Computed values

r2SCAN+rVV10 run on Fm-3m PtIn2(111) on F-43m LiZnP(110) (remark: this method failed a lab check: work of separation) finished: work per unit area to separate the interface into two free surfaces = 1.01 J m⁻²